First-principles data

formula	case	functional	remark	result
Si-Br cleavage reaction between the HF2⁻ anion and halogen-etched silicon in aqueous media (cluster model: Si(SiH3)3-Br)	no added explicit water, 1 mol L⁻¹ etchant, associative reaction path	ωB97M-V/SMD//B3LYP-D4	this method missed its lab check; with so few waters the separated reactants lie too high, so the etchant seems too reactive	free energy ΔG of the reaction intermediate referenced to infinitely separated reactants (adduct, 25 °C) -33.0 kJ/mol; Gibbs energy ΔG of the post-reactive complex relative to the reactants at infinite separation (25 °C) -44.4 kJ/mol
reaction of SiH(SiH3)F-SiH3 with H2O2/HF in water (Si-Si bond oxidation, silicon cluster model)	nonconcerted oxidation, 3 additional explicit H₂O, 1 M preformed etchant complex	ωB97M-V/SMD//B3LYP-D4	this method missed its lab check	free energy ΔG of the reaction intermediate referenced to infinitely separated reactants (adduct, 25 °C) 42.4 kJ/mol; G(TS2) − G(separated reactants), 2 Si–O bonds form, Si–Si breaks, O–O breaks, 25 °C 81.2 kJ/mol; Gibbs energy ΔG of the post-reactive complex relative to the reactants at infinite separation (25 °C) -514.9 kJ/mol